(100) MgCe2Cu2 surface (P4/mbm), 3.9 Å film / HSE / work function Φ 2.80 eV